{"compound": "diffusion of the Si self-interstitial along the (111) twin boundary in MnP-type NiSi", "method": "RPBE", "remark": "not checked against measurements", "activation energy for migration along [1-10] [eV]": 1.48, "in-plane diffusion barrier normal to [1-10] [eV]": 1.65}
{"compound": "4H-SiC", "space_group": "P63mc", "system": "As on Si's site next to a vacancy of C, 4H polytype, charge +2, spin 1/2, on the hexagonal site of C and the hexagonal site of Si, about C3v symmetry, nucleus: Si with 3 C at 1.84 to 1.85 Å, 3.18 Å from the atom with the most spin, mean of 3 alike", "method": "HSE06", "remark": "the isotropic part lacks core polarization", "²⁹Si principal hyperfine coupling constant (smallest in magnitude) [MHz]": -33.8, "intermediate-magnitude principal value of the ²⁹Si hyperfine tensor [MHz]": -35.3, "largest-magnitude principal value of the ²⁹Si hyperfine tensor [MHz]": -71.1}
{"compound": "gas-phase dissociation Mg(NH2)(NEtMe) → Mg(NH2) + NEtMe", "method": "CCSD(T)//ωB97X-D3(BJ)", "remark": "not checked against measurements", "dissociation energy at 0 K [eV]": 3.07}
{"compound": "cyclo[CH2CH2CH2CHCH] on Si-terminated tetragonal MoSi2(112)", "method": "rev-vdW-DF2", "remark": "this method missed its lab check", "E_ads (negative if bound) [eV]": -1.38, "formation energy (reference species: CH4(g), H2(g)) [eV]": 3.43}
{"compound": "amorphous Hf2Si2O5N2", "system": "reaction Hf-O + H2O → Hf-OH + H-O of one molecule with one Hf-O bond, at one 1.96 Å bond picked for a low product, with the attacked Hf bonded to 6 O, and the leaving O to 2 Hf at an angle of 147° to the bond", "method": "transition-state theory on r2SCAN+rVV10", "remark": "not checked against measurements; a learned potential made the glass; other bonds change too; may be several orders of magnitude too high; the search is unsure in glasses with a metal; the attacked bond doesn't fully break; no tunnelling or back reaction", "log10 of the first-order rate constant in s⁻¹ at 25 °C for a molecule adjacent to the bond": -4.1, "decadic logarithm of the rate in s⁻¹, normalised per bond, with the dissolved molecules in equilibrium with 1 bar of gas at 25 °C": -4.1}
{"compound": "amorphous indium gallium zinc oxide with an atomic ratio of In:Ga:Zn = 1:2:1", "system": "O atom (bonded to 1 In, 2 Ga and 1 Zn at 1.84 to 2.25 Å), no defects, quench #3", "method": "HSE06 on r2SCAN geometries", "remark": "such values missed their lab check; a learned potential made the glass", "¹⁷O quadrupolar coupling constant C_Q [MHz]": 2.57}
{"compound": "wurtzite GaN", "system": "substitutional Ru impurity at the Ga site, net charge +1 e", "method": "r2SCAN", "remark": "such values missed their lab check, which had only other elements", "initial-state Ga 2p core-level binding energy shift relative to the pristine crystal, averaged over 5 atoms at 3.2 Å from the defect center (lower value of 2 inequivalent site types at that distance) [eV]": 0.45, "Ga 2p BE(defective) − BE(pristine), initial state only, 5-atom mean for the higher-valued of 2 kinds of site at 3.2 Å from the defect centre [eV]": 0.47}
{"compound": "Ta2N", "space_group": "P-3m1", "system": "r²SCAN geometry", "method": "r2SCAN", "Sharvin conductance per unit area through the (0001) plane [×10¹⁵ S/m²]": 0.922, "Sharvin conductance per unit area through the (10-10) plane [×10¹⁵ S/m²]": 0.706, "Sharvin conductance per unit area through the (11-20) plane [×10¹⁵ S/m²]": 0.707, "Sharvin conductance per unit area through the (10-11) plane [×10¹⁵ S/m²]": 0.760}
{"compound": "wurtzite ZnO", "space_group": "P63mc", "system": "Cu on Zn's site next to interstitial H, charge 0, Cs symmetry, local vibrational mode: the highest of 4, mainly a stretch of O-H", "method": "r2SCAN", "harm. freq. [cm^-1]": 3288, "harmonic frequency with the defect's H replaced by D [cm^-1]": 2394, "harmonic frequency ω with an O atom 0.99 Å away from the defect's H labeled as ¹⁸O instead of ¹⁶O [cm^-1]": 3277}
{"compound": "α-quartz SiO2", "space_group": "P3_221", "system": "substitutional Ge impurity at the Si site next to a substitutional N impurity at the O site, charge 0, spin 1/2, about C1 symmetry, nucleus: O with 1 Si at 1.61 Å and 1 Ge at 1.73 Å, 2.84 Å from the atom with the most spin", "method": "DD-PBE0 on HSE06 geometries", "¹⁷O A_iso [MHz]": -8.76, "anisotropic ¹⁷O hyperfine coupling constant b (A∥ = a + 2b) [MHz]": -2.87, "nuclear quadrupole coupling constant of ¹⁷O [MHz]": -6.55, "site spin magnetisation (Voronoi-cell integration) [electrons]": 0.014}
{"compound": "clean α-Al2O3(0001) surface", "system": "surface Al atom (bonded to H and 3 O; 0.6 Å above the adsorbate-free surface's top heavy atom) beside reacted SiH3(NEt2) (split into C4H12NSi (on Al and O) and H (on Al)), surface coverage 0.73 nm⁻²", "method": "r2SCAN on r2SCAN+rVV10 geometries", "remark": "other products may be lower", "Al Bader charge (ground state) [e]": 2.42, "QTAIM charge of Al in the presence of the core hole, including the hole's charge [e]": 2.76}
{"compound": "gas-phase dissociative ionization e⁻ + InMe3(SMe2) → InMe2(SMe2)⁺ + CH3 + 2 e⁻", "method": "r2SCAN-D4//ωB97X-D3(BJ)", "remark": "not checked against measurements", "thermochemical threshold E_th(0 K) [eV]": 7.60}
{"compound": "2L α-In2Se3 (tetrahedral sides outward, AbBcA/BaCcB → AbBcA/CbAaC sliding)", "system": "strain: -2% biaxial, stacking order: bottom → top, anions: uppercase", "method": "r2SCAN+rVV10", "remark": "this method missed its lab check; a layer's own planes slip at some shifts, so it may keep its form only by symmetry", "shear domain wall width (Frenkel-Kontorova model) [nm]": 3.74}
{"compound": "InGaZnO4 (amorphous, low density, 5.24 g/cm³)", "system": "Zn atom (bonded to 3 O; to 4 O without the defect; 2.25 Å from the defect) at an O vacancy (charge +2; the missing O was bonded to 1 In, 1 Ga and 1 Zn; nearest metals Zn at 2.2 Å, Ga at 3.0 Å, Zn at 3.4 Å, In at 3.4 Å and Zn at 3.4 Å)", "method": "r2SCAN", "remark": "not checked against measurements; a learned potential made the glass; the structure isn't a minimum in HSE06; includes a lasting rearrangement of the glass; without the cell's charged background, about 0.2 eV higher per unit of positive charge; with the core hole its sign may differ", "initial-state Zn 1s core-level binding energy shift relative to the Zn average in the defect-free film [eV]": 0.19, "Zn 1s BE shift (initial state only, same atom, defective minus pristine) [eV]": 0.47}
{"compound": "the gas-phase reaction TaCl4(NHiPr) → TaCl4 + NHiPr", "method": "a collision-limit estimate on ωB97M(2)//PBE0-D3(BJ)", "remark": "not checked against measurements", "maximum possible log10 k∞ at 200 °C, k∞ in s⁻¹": -18.7, "maximum possible log10 k∞ at 300 °C, k∞ in s⁻¹": -12.0, "maximum possible log10 k∞ at 400 °C, k∞ in s⁻¹": -7.2}
{"compound": "porous carbon-doped oxide (SiCOH) with a methyl-to-silicon ratio of 2:3 (Si27C18O45H54 supercell)", "system": "reaction Si-CH3 + HF → Si-F + CH4 of one molecule with one Si-CH3 bond, attack at the Si of one SiO3C1 unit, 1.84 Å bond taken as typical, leaving C attached to 3 H and 1 Si at 110°, 111° and 112° to this bond", "method": "r2SCAN on r2SCAN+rVV10 geometries", "remark": "barely checked against measurements; the glass is a bond-switching model; probably about 0.2 eV too low, to judge by coupled cluster on molecules", "transition state energy E_TS (referenced to the free gas and pristine glass) [eV]": 1.51, "ΔE‡ relative to the molecule's lowest minimum beside the bond [eV]": 1.92}
{"compound": "loss of one H atom from adsorbed CH3C(CH2)OH to the surface, forming CH3C(CH)OH* and H*, on Si-terminated CoSi2(111)", "method": "harmonic transition-state theory on optB88-vdW//rev-vdW-DF2", "remark": "the same calculation in rev-vdW-DF2 missed its lab check on barriers", "log10 k_fwd (s⁻¹) at 200 °C": 7.1, "log10 k_fwd (s⁻¹) at 300 °C": 8.1, "log10 k_fwd (s⁻¹) at 400 °C": 8.7, "log10 of the site-normalized backward rate constant in s⁻¹ at unit coverages, 300 °C": 6.4, "base-10 logarithm of the reactive sticking coefficient at 300 °C": -1.8}
{"compound": "clean Ru(0001)", "system": "reaction Hf(NMe2)4 → Hf(NMe2)3* + NMe2* (Hf(NMe2)4 = tetrakis(dimethylamido)hafnium) at a full inhibitor layer of benzaldehyde (bound by benzaldehyde → C7H5O* + ½ H2; 2.5 per nm²), less one molecule per cell,, lateral cell area 1.57 nm², under 10 Pa of gas", "method": "transition-state theory on rev-vdW-DF2//r2SCAN+rVV10", "remark": "not checked against measurements; the inhibitors move aside, over an unknown barrier; with estimated vibrations", "log10 of the first-order rate constant for reaction of the adsorbed species, in s⁻¹, at 250 °C": -1.2}
{"compound": "AlN", "space_group": "P6_3mc", "system": "ordered alloy with Y substituting for 1 of 6 Al atoms, hexagonal wurtzite, P31m-symmetric Al5YN6 cell with no net charge, stretched along [0001], free of lateral and shear stress", "method": "r2SCAN", "lateral strain ε_lat normal to the plane containing the load axis and [2-1-10] at 14.3% longitudinal tensile strain [%]": -2.1, "lateral strain ε_lat normal to the plane containing the load axis and [2-1-10] at 15% longitudinal tensile strain [%]": -2.2, "lateral strain ε_lat normal to the plane containing the load axis and [2-1-10] at 15.6% longitudinal tensile strain [%]": -2.2, "lateral strain ε_lat normal to the plane containing the load axis and [2-1-10] at 16.2% longitudinal tensile strain [%]": -2.2}
{"compound": "CH3C on Rh(111)", "system": "1.01 nm² surface supercell", "method": "rev-vdW-DF2", "mean energy of formation per adsorbate from CH4(g) and H2(g) at 8.9 per nm² [eV]": 1.21, "mean energy of formation per adsorbate from CH4(g) and H2(g) at 9.9 per nm² [eV]": 1.41}
{"compound": "La-doped wurtzite AlN with La on 4.17% of cation sites", "system": "unstressed, one Al46La2N48 SQS, uniform polarity inversion across the flat-layer hexagonal state", "method": "r2SCAN+rVV10", "average relative displacement of anions and cations on polarization reversal [Å]": 1.189, "Z* of an anion averaged over its travel [e]": -2.96}
{"compound": "gas-phase OH⁺ formation via e⁻ + MoO2(OH)2 → MoO2(OH) + OH⁺ + 2e⁻", "method": "PBE0-D3(BJ)//ωB97X-D3(BJ)", "remark": "not checked against measurements", "thermochemical threshold E_th(0 K) [eV]": 17.49}
{"compound": "SiHI2 adsorbed on Si-terminated TiSi(210) (axes b < c < a)", "method": "rev-vdW-DF2", "remark": "a bond is so stretched that an adsorbate may be little more than its pieces; some starts fell apart, so it may be short-lived", "shortest I–Ti bond length between adsorbate and surface [Å]": 2.72, "shortest adsorbate-surface Si-Si bond length [Å]": 2.40, "shortest Si–Ti bond length between adsorbate and surface [Å]": 2.89, "shortest H–Ti bond length between adsorbate and surface [Å]": 1.94, "d_Si–H of the adsorbed species [Å]": 1.59, "d_Si–I of the adsorbed species [Å]": 2.74}
{"compound": "F on O's site in amorphous In-Ga-Zn oxide (In:Ga:Zn = 2:1:2)", "system": "at an O site originally bonded to Ga at 1.94 Å, Zn at 1.98 Å, Zn at 1.99 Å, In at 2.22 Å", "method": "DD-PBE0", "remark": "a learned potential made the glass; not checked against measurements; one site in one model", "charge-state transition level (+1/−1) under the CBM [eV]": -0.79}
{"compound": "gaseous MoOCl2", "system": "name: dichlorooxomolybdenum", "method": "B2GP-PLYP-D3(BJ)//ωB97X-D3(BJ)", "remark": "the singlet is spin-contaminated, so the true gap is probably about twice this", "electronic energy of the singlet state with respect to the triplet state [eV]": 0.26}
{"compound": "substitutional F on the O site in amorphous In-Ga-O (In:Ga = 1:2)", "system": "O site originally coordinated by two Ga (1.94, 1.97 Å) and one In (2.19 Å), Fermi level at the CBM, referenced to ½F2 and ½O2", "method": "HISS", "remark": "a learned potential made the glass; not checked against measurements; one site in one model", "energy required to form the defect in charge state +1 [eV]": -0.95}
{"compound": "LaRe2Si2", "space_group": "Imma", "system": "r2SCAN-relaxed structure, a < b < c", "method": "HSE06 + Boltzmann transport with a constant mean free path", "remark": "the same calculation in r2SCAN missed its lab check; a component's sign depends on the scattering that is assumed; so anisotropic that a polycrystal's value can lie far from the mean", "ordinary Hall coefficient R_0 at 295 K in a weak field parallel to a (negative for electron-like carriers) [×10⁻¹⁰ m³/C]": -8.84, "ordinary low-field Hall coefficient R_H for B ∥ b at 295 K (negative for electrons) [×10⁻¹⁰ m³/C]": 4.71, "initial slope dρ_H/dB of the ordinary Hall resistivity at 295 K for B ∥ c (negative if electron-like) [×10⁻¹⁰ m³/C]": -1.27, "ordinary R_H at 295 K (low-field limit, directional average, negative if electron-like) [×10⁻¹⁰ m³/C]": -1.80}
{"compound": "Si2CN4", "space_group": "Aea2", "system": "substitutional S impurity at the N site, site 8b, first coordination shell 1 × C, average site–C distance 1.21 Å", "method": "r2SCAN", "no. of unpaired e⁻ (charge +1)": 0.0, "no. of unpaired e⁻ (charge 0)": 1, "no. of unpaired e⁻ (charge -1)": 0.0, "S site-projected magnetic moment inside the PAW augmentation sphere, defect charge 0 [Bohr magnetons]": 0.12}
{"compound": "Pd5TlSe", "space_group": "P4/mmm", "system": "r²SCAN geometry", "method": "HSE06", "Sharvin conductance per unit area through the (001) plane [×10¹⁵ S/m²]": 0.312, "Sharvin conductance per unit area through the (100) plane [×10¹⁵ S/m²]": 0.327, "Sharvin conductance per unit area through the (110) plane [×10¹⁵ S/m²]": 0.371, "Sharvin conductance per unit area through the (101) plane [×10¹⁵ S/m²]": 0.352, "Sharvin conductance per unit area through the (111) plane [×10¹⁵ S/m²]": 0.377}
{"compound": "wurtzite BeO", "space_group": "P63mc", "system": "interstitial Co, in the growth that favours it most, with chemical potentials relative to the elements of 0 eV for Co", "method": "r2SCAN with HSE06 band edges", "remark": "a lower state may be missing; an unsure finite-size correction; not checked against measurements", "defect formation energy at the valence band maximum (q = +3) [eV]": -1.81, "defect formation energy at the valence band maximum (q = -3) [eV]": 34.63}
{"compound": "gas-phase dissociation MeSO3H⁻ (in loosely held pieces) → CH2SO2OH + H⁻", "system": "parent molecule: methanesulfonic acid", "method": "ωB97M-V//ωB97X-D3(BJ)", "remark": "not checked against measurements", "fragmentation energy at 0 K [eV]": 3.80}
{"compound": "gaseous Ge(OMe)3", "system": "name: trimethoxogermanium", "method": "ωB97M-V//ωB97X-D3(BJ)", "O 2p AO contribution to the excess-electron MO (optimized anion) [%]": 33, "Ge 4p AO contribution to the excess-electron MO (optimized anion) [%]": 30, "Ge 4s AO contribution to the excess-electron MO (optimized anion) [%]": 26, "C 2p AO contribution to the excess-electron MO (optimized anion) [%]": 5, "root-mean-square radius of the excess electron's orbital at the optimized anion geometry [Å]": 1.9}